With RPBE, we obtain for a single Ir adatom on Ni(111) with both in-plane lattice constants reduced by 1.5% a distance to the nearest Ni atom (at the easiest hop's saddle) of 2.31 Å, a height above the clean surface's outermost atom (at the easiest hop's saddle) of 1.82 Å, a Bader charge (at the easiest hop's saddle) of -0.31 e and a magnitude of its Hirshfeld spin moment (at the easiest hop's saddle) of 1.52 μB.